V2YGe2 (I4/mmm) by DFT-LDA => lowest optical phonon frequency at Γ (imaginary shown as negative) 131.5 cm-1